Calculated properties

Q: What does HISS give for substitutional Mn on the La site (Mn_La) in hexagonal La2O3 in P-3m1 (μ_tot(q = +1) = 3 μB, μ_tot(q = 0) = 4 μB, q = 0 in a metastable atomic configuration) (remark: one charge is never the lowest (negative U); such values missed their lab check)?
A: The Eem^vert (e⁻ capture, initial q = +1) is 2.29 eV and the vertical photoionisation energy for electron release from charge state 0 is 5.62 eV.

Q: What does ωB97M-V//ωB97X-D3(BJ) give for gaseous Re(OH)⁺ (cation of: hydroxorhenium)?
A: The 2S+1 (ground state) is 6.

Task: estimate the HSE06 hybrid DFT result for B on C's site in 4H-SiC in P63mc (4H polytype, charge 0, spin 1/2, on the quasi-cubic site of C, about C1 symmetry, nucleus: Si with 4 C at 1.88 to 1.90 Å, 4.77 Å from the atom with the most spin, mean of 2 alike) (remark: rough, as it's sensitive to the k-mesh; the isotropic part lacks core polarization).
Answer: isotropic ²⁹Si hyperfine parameter A_iso 7.93 MHz and ²⁹Si dipolar hyperfine coupling T (A∥ = a_iso + 2T) -3.41 MHz

Task: estimate the HSE06 hybrid DFT result for substitutional Hf on the Al site (Hf_Al) in alpha-Al2O3 in R-3c (charge 0, spin 1/2, about C3 symmetry, nucleus: Al with 6 O at 1.82 to 1.99 Å, 2.91 Å from the atom with the most spin, mean of 3 alike).
Answer: net unpaired spin inside the atomic Voronoi polyhedron 0.003 electrons, s-orbital spin population in the atom's PAW sphere 0.001 electrons and d-projected spin magnetization within the atom's PAW sphere 0.001 electrons

Q: What does HSE06 ΔSCF on r²SCAN+rVV10 geometries give for a C atom (bonded to H, 2 C and Zr; one of 5 alike) of intact adsorbed ZrCp(NMe2)3 on bare MgO(100) (coverage 0.71 per nm²) (remark: its lab check passed, but had no case like this; a bond of the surface opens)?
A: The C 1s core-level binding energy (CLBE, from the surface's pre-adsorption vacuum level, aligned to one measured peak) is 289.06 eV.

Task: estimate the r²SCAN + SOC result for ZrBe2 in P6/mmm (remark: not checked against measurements; the lattice has imaginary phonons at 295 K in one or more functionals).
Answer: product of bulk resistivity and electron mean free path for current along a, with constant mean free path 12.5 ×10⁻¹⁶ Ω m², ρ₀λ product along c (constant mean free path approximation) 6.81 ×10⁻¹⁶ Ω m² and directionally averaged resistivity–mean free path product, constant-λ approximation 9.77 ×10⁻¹⁶ Ω m²

Q: What does ωB97M-V//ωB97X-D3(BJ) give for gaseous RuCl(CO)⁻ (anion of: carbonylchlororuthenium)?
A: The 2S+1 (ground state) is 3.

Q: What does rev-vdW-DF2 give for a 5-layer stack of WS2 in AbA CaC BcB CbC BcB stacking (anion positions in capital letters, lowest atomic plane first) (remark: not checked against measurements)?
A: The vdW gap d_vdW between layers 1 and 2 from the bottom (atomic plane to atomic plane) is 3.051 angstrom, the vdW gap d_vdW between layers 2 and 3 from the bottom (atomic plane to atomic plane) is 3.050 angstrom, the vdW gap d_vdW between layers 3 and 4 from the bottom (atomic plane to atomic plane) is 3.055 angstrom and the vdW gap d_vdW between layers 4 and 5 from the bottom (atomic plane to atomic plane) is 3.056 angstrom.

Q: What does r²SCAN+rVV10 give for an unsupported ultrathin film of rutile-phase TiO2 (P42/mnm) consisting of 3 cation planes parallel to (101) (bare surfaces) (remark: not checked against measurements)?
A: The specific surface energy (mean of both faces) is 1.59 J/m2 and the magnitude of the vacuum-level offset between the two faces is 0.00 eV.

Q: What does ωB97M-V without VV10//ωB97X-D3(BJ) give for gaseous SiH(NMe2) (name: (dimethylamido)hydridosilicon)?
A: The dipole moment is 2.07 D.

Task: estimate the r2SCAN meta-GGA result for an O vacancy with added F near the interface of amorphous HfO2 on amorphous InGaZnO4 (6.3 Å into the amorphous InGaZnO4 from interface 1) (remark: one site in one model; not checked against measurements).
Answer: F binding energy at fixed charge state q = +1 (free-atom reference, positive = bound) 6.01 eV

Task: estimate the a collision-limit estimate on CCSD(T)//PBE0-D3(BJ) result for the gas-phase reaction [Ga(OEt)]2 → 2 Ga(OEt) (remark: not checked against measurements).
Answer: log10(k∞,max/s⁻¹) at 200 °C 5.0, log10(k∞,max/s⁻¹) at 300 °C 7.4 and log10(k∞,max/s⁻¹) at 400 °C 9.1